Calculated properties

Formula; Space group; Method; Result
KAsO₂; R3̄m, No. 166; MACE-MPA-0 (machine-learned potential); "elastic constant C44 37.48 GPa; Poisson's ratio (Hill average) 0.260; longitudinal speed of sound in a polycrystal 5.829 km/s; transverse speed of sound in a polycrystal 3.321 km/s; elastic Debye temperature 448.6 K"
GeSn₂C₃; P3m1, No. 156; r²SCAN+rVV10; density of states within about 0.2 eV of the Fermi level 0.234 states/eV per atom